crystal & space group & theory & remark & net magnetization [μB/atom] \\
\hline
barium monogermanide (BaGe) & Cmcm, #63 & r²SCAN & - & 0.00 \\
CuPt-ordered GaAlAs2 & R3m & r2SCAN+rVV10 & - & 0.00 \\
Y2SiS & I41/amd, #141 & r²SCAN & - & 0.00 \\
La2MoO6 & I41/acd & r2SCAN+U & - & 0.00 \\
MgNi2 & Fd-3m, #227 & r2SCAN+rVV10 & - & 0.19 \\
Nb3W & Fm-3m, #225 & r²SCAN & - & 0.00 \\
tetraphosphorus pentasulfide (P4S5) & P21, #4 & r2SCAN+rVV10 & - & 0.00 \\
Zr3TiN4 & R-3m & GGA-PBEsol & - & 0.00 \\
Sn2Sb2Te4Se & P-3m1, #164 & HSE06+D3 & - & 0.00 \\
zinc rhodate (ZnRh2O4) & Fd-3m, #227 & r2SCAN+rVV10 & - & 0.00 \\
tantalum monosulfide (TaS) & P-6m2, #187 & r²SCAN & - & 0.00 \\
MgIn2GeN4 & Pc, #7 & HSE06+D3 & - & 0.00 \\
Na2BaHgSb2 & Pmc21, #26 & r2SCAN+rVV10 & - & 0.00 \\
Mg2ZnO3 & I4/mmm, #139 & r²SCAN & - & 0.00 \\
Ti2Ta2C3 & C2/m & r²SCAN & - & 0.00 \\
Ba2HfO4 & Pbam & r²SCAN & - & 0.00 \\
Y3InO6 & R-3, #148 & r2SCANh & - & 0.00 \\
Tm6WO12 & R-3 & r2SCAN+rVV10 & 4f moments left out & 0.00 \\
LaTa2N4 & Pnma, #62 & r²SCAN & - & 0.00 \\
thorium orthogermanate (ThGeO4) & I41/amd, #141 & r²SCAN & - & 0.00 \\
delta-tungstic oxide & - & r²SCAN & - & 0.00 \\
Bi4Te3S3 & Cm & optB86b-vdW & - & 0.00 \\
Ba7Cu16ScO16 & I-42m, #121 & r2SCANh & - & 0.00 \\
Zr4C3N & R-3m, #166 & r2SCAN+rVV10 & - & 0.00 \\